Computed values

At the r2SCANh level, W$_3$Zn$_2$O$_8$ (#186) shows a theoretical least direct gap of 2.92 eV, a density of 9.40 g/cm³ and an energy above competing phases of -14 meV/atom.

At the DFT-r2SCAN level, ScAuGeO$_5$ (#9) shows a theoretical least direct gap of 1.16 eV.

According to DFT-HSE06, Al$_3$Mg$_3$N$_5$ (#7) has a theoretical least direct gap of 3.52 eV, a density of 3.03 g/cm³ and an energy above competing phases of 30 meV/atom. In the lab, Al3Mg3N5 (hexagonal) shows a density of 3.05 g/cm³.

According to DFT-HSE06, Gd$_2$GeO$_5$ (#14) has a theoretical least direct gap of 5.63 eV and a theoretical band gap with spin-orbit coupling of 5.62 eV.

At the r2SCAN+D4 level, W$_3$Te$_2$S$_{12}$ (#1) shows a theoretical least direct gap of 1.00 eV.

According to r2SCAN+U, Ag2HfVO5 (C2/c) has a theoretical least direct gap of 0.40 eV.

At the r2SCAN+U level, MnO (#29) shows a theoretical least direct gap of 1.14 eV.

At the DFT-HSE06 level, KP3I4 (P-1) shows a theoretical least direct gap of 2.40 eV and a theoretical band gap with spin-orbit coupling of 2.29 eV.

According to DFT-r2SCAN, TaInTl$_2$S$_5$ (#7) has a theoretical least direct gap of 0.93 eV.

At the DFT-HSE06 level, TiBe$_3$MgB$_3$P$_3$O$_{18}$ (#188) shows a theoretical least direct gap of 4.48 eV, a density of 2.81 g/cm³ and an energy above competing phases of 49 meV/atom.

According to r2SCAN+U, CrSrF$_4$ (#140) has a theoretical least direct gap of 3.26 eV.

At the r2SCAN+U level, VFeO$_3$ (#155) shows a theoretical least direct gap of 0.52 eV.